DFT results

r²SCAN predicts that NbO8VY2 [I-4m2, tetragonal] has an electron effective mass of 1.47 m0.

MS-B86bl gives scheelite-type O4ScV [I4_1/a, tetragonal] ((001) biaxial strain, ε = +0.75%) a ΔE vs. the undeformed cell of 0.893 meV/atom and an average in-plane stress (tensile positive) of 2.345 GPa.

vdW-DF2 gives Br3CsCuFr3 [Amm2, orthorhombic] an energy relative to the composition-weighted average of Fr4CuBr3 and Cs4CuBr3 in their Cmmm forms of 0.946 meV/atom.

MS1 gives FeNiPt [I4mm, tetragonal] ((110) biaxial strain, ε = +1.6%) a net magnetization of 1.3 Bohr magnetons per atom.

PBEsol predicts that Sc3PtGa5 [P-62m] has a room-temperature resistivity of 26 micro-ohm cm.

M11 gives thortveitite-type Ge2O7Sc2 a calculated minimum direct energy gap of 11.99 eV.

PBEsol gives HgSSe4Zn4 [R3m, rhombohedral] a lowest q = 0 optical phonon frequency ν_opt (minus sign if imaginary) of 22.01 1/cm.

r²SCAN gives In2Te [C2/m] (-3% biaxial strain in the (001) plane) a DOS within ~0.2 eV of E_F of 0.292 states/eV per atom.

LMBJ gives SrPtAs2O8 [C2/m] (on the lattice of BaPtAs2O8) a calculated band gap E_g of 2.6 eV.

LDA predicts that Cd2O6SrW [C2/m, monoclinic] has an average volume per atom of 13 Å³/atom.

MACE-MPA-0 (machine-learned potential) gives As2NaNiV [I-4m2, tetragonal] an elastic constant C44 of 6.30 GPa, a Poisson's ratio (Hill) of 0.321, a polycrystalline longitudinal sound velocity of 3.173 km s⁻¹, a v_t (polycrystal) of 1.629 km s⁻¹ and a Debye temperature from elastic wave velocities of 204.8 K.

HSE06 gives Pt3Zn [P4/mmm] an enthalpy of formation of -0.4 eV per atom.

r²SCAN predicts that ClHSSr [P6_3mc, hexagonal] (remark: doubtful: it relaxed to a cell whose proportions differ from the given one's by over 8%) has an average volume per atom of 27 Å³/atom.

r²SCAN gives Al4CdP4Te [R3m, rhombohedral] an enthalpy of formation of -0.6 eV per atom.

r²SCAN predicts that Cl6CsInKY [R3, rhombohedral] has an electron effective mass of 1.08 m0.

LDA gives MgO6V2 [C2/m, monoclinic] (at 4 GPa) a calculated minimum direct energy gap of 2.507 eV.

HSE06 predicts that As2BaCoRu [I-4m2, tetragonal] has an average volume per atom of 20 Å³/atom.

MS1 predicts that orthorhombic ZnSiN2 [Pna21] (+3.6% shear strain between [001] and [100]) (remark: doubtful: the cell may not be fully relaxed) has a ΔE vs. the undeformed cell of 4.104 meV/atom.

PBEsol predicts that BiK2S4Y [P2/m, monoclinic] (+2.25% uniaxial deformation along [100]) has a ΔE vs. the undeformed cell of 2.947 meV/atom and a σ_uniaxial (tensile > 0) of 1.639 GPa.

PBEsol gives Al3Ni2Ti [P4/mmm, tetragonal] an average volume per atom of 13 Å³/atom.

MS2 gives Al9Ta2Ti [Fmmm, orthorhombic] a DOS within ~0.4 eV of E_F of 0.263 states/eV per atom.

r²SCAN gives Ta2WMoP4 [P-6m2] an a of 3.274 Å, a c-axis length of 13.00 Å, a ρ of 10.54 g/cm^3 and an avg. NN distance r_NN of 2.479 Å.

r²SCAN gives SnGeSi8C2 [Cm] an average volume per atom of 18 Å³/atom.

HSE06 gives Ga3Al2N4P [Cm] an electron effective mass of 0.22 m0.

LDA gives F2HK3 [P-3m1, trigonal] an arithmetic mean of the Voigt and Reuss shear moduli of 17.78 GPa, a VRH-averaged elastic modulus E of 45.08 GPa, an elastic constant C11 of 55.26 GPa, an elastic constant C12 of 18.07 GPa and an elastic constant C13 of 23.96 GPa.

r²SCAN predicts that C3GeSi3Sn [R3m, rhombohedral] (remark: without LO-TO splitting) has a top zone-centre optical mode of 826 1/cm.

HSE06 predicts that GaLi3 [Fm-3m, cubic] ((110) biaxial strain, ε = -3.6%) has a calculated band gap E_g of 0.0 eV.

rVV10 predicts that PtSSnTe3 [P3m1, trigonal] has an average volume per atom of 27 Å³/atom.

PBEsol predicts that WCu3Al4 [Cmmm] has a Debye temperature from elastic wave velocities of 421.8 K.

r²SCAN predicts that Nb2VAu9 [P-3m1] has an a of 5.857 Å, a ρ of 15.64 g/cm^3 and an avg. NN distance r_NN of 2.912 Å.

SCAN+rVV10 predicts that BiNaO6Ti2 [Imm2, orthorhombic] has an enthalpy of formation of -2.7 eV per atom.

HSE06 gives Mo2Ta6Ti3W [Immm, orthorhombic] an average volume per atom of 17 Å³/atom.